Simulation summary

- Ta2O5(111) (B-type pentoxide structure) covered by Ag(001): r2SCAN+rVV10 with HSE06 band edges electron barrier 0.94 eV